Computed values

Crystal	Symmetry	Case	Functional	Remark	Result
an O vacancy with added 2 H near the interface of amorphous SiO2 on amorphous InGaZnO4	-	0.7 Å into the amorphous InGaZnO4 from interface 2	HISS	one site in one model; a lower structure may be missing; the passivant doesn't stay bonded at the defect; includes a wider rearrangement of the stack; an unsure charge correction; its depth differs with its charge; not checked against measurements	passivation reaction energy (negative if exothermic) exchanging atoms with H2 molecules (Fermi level at mid-gap of amorphous InGaZnO4) -3.74 eV
alpha-GeSe	Pnma	Ni on Ge's site	DD-RSH-CAM	-	distance from the Ni atom to its nearest neighbour, Se (charge 0) 2.42 Å; displacement of the Ni atom from the lattice site (charge 0) 0.35 Å
pristine NiAl(110)	-	O atom (bonded to O, and to Al and Ni of the surface; one of 2 alike) of intact adsorbed O3, surface concentration Γ = 1.08 nm⁻²	PBEsol ΔSCF on r²SCAN+rVV10 geometries	not checked against measurements; at best metastable, as a reacted form is lower	core-level O 1s binding-energy shift (relative to O bonded to O in gaseous O3, after adding the adsorbate-free surface's work function) -5.36 eV
tetragonal TiPbO<sub>3</sub>	P4mm, #99	interstitial N	HSE	this charge state isn't settled	distance from the N atom to its nearest neighbour, O (charge +3) 1.25 Å; distance from the N atom to its nearest neighbour, O (charge 0) 1.33 Å; distance from the N atom to its nearest neighbour, O (charge -1) 1.42 Å; distance from the N atom to its nearest neighbour, Ti (charge -3) 1.87 Å
polar orthorhombic Hf<sub>0.5</sub>Zr<sub>0.5</sub>O<sub>2</sub> (space group 29) with a cation-site Ti fraction of 6.25%	-	film orientation (001), biaxial strain +1%, alloy model: one Hf<sub>15</sub>Zr<sub>15</sub>Ti<sub>2</sub>O<sub>64</sub> SQS, domain state: single, tensor axes: 1 = long axis, 3 = P direction from the fluorite reference	r²SCAN	not checked against measurements	elastic constant C44 84 GPa; elastic constant C55 63 GPa; elastic constant C66 107 GPa
gaseous InMe(OMe)	-	name: methoxo(methyl)indium	ωB97M-V//ωB97X-D3(BJ)	-	change in the cation's energy on relaxing from the neutral's geometry -1.05 eV; change in the anion's energy on relaxing from the neutral's geometry -0.32 eV
pristine TiN(100)	-	C atom (bonded to 3 H and Ga; one of 2 alike) of intact adsorbed GaMe3, surface concentration Γ = 0.86 nm⁻²	r²SCAN on r²SCAN+rVV10 geometries	the hole is probably overscreened in this small cell	Bader charge of C (with the core hole, counting its charge) -1.26 e; adsorbate's gain of Bader electrons with the core hole (which overstates the charge transfer) 0.44
reaction Ru(dmpd)* → Ru* + dmpd* on Ru(10-11)	-	dmpd: 2,4-dimethylpentadienyl	RPBE//rev-vdW-DF2	no saddle, as the path falls straight to the products	energy of the proposed path's top above the adsorbed reactant 0.58 eV
vacancy of S in free-standing monolayer WSSe (Janus 2H)	-	-	r²SCAN+rVV10 + SOC	such values missed their lab check	transition level above valence band (0/-1) 1.52 eV; transition level below conduction band (0/-1) 0.06 eV; transition level relative to the vacuum level (0/-1) -3.91 eV
gaseous SeI⁺	-	triplet, cation of: selenium monoiodide	ωB97X-D3(BJ)	-	Se-I distance 2.329 Å
ZrO<sub>2</sub>(-111) (monoclinic, fluorinated surface, 18.0 F/nm²)	-	ligand transfer F* + HI → I* + HF, which hands I to a top Zr atom (originally bonded to 5 F and 3 O), simulation cell with a 1.33 nm² cross-section parallel to the surface	r²SCAN+rVV10	this method missed its lab check on barriers; a lower path may exist; the starting site has a lower form; the surface is metastable, as it has a lower form	activation barrier (from the adsorbed state) 0.89 eV; transition-state energy (relative to the separated reactants) 0.50 eV; reverse barrier (from the adsorbed products) 0.34 eV; overall barrier (largest rise from any state to a later one, desorption included) 0.96 eV
aqueous [Cu(H2PO4)(H2O)3]	-	roughly tetrahedral, singlet, ligand bound by 1 phosphoryl O, protonated at phosphoryl O ×2; ligand, in any protonation state: phosphate	B3LYP-D4/C-PCM with no outer waters	-	highest harmonic wavenumber 3821 cm-1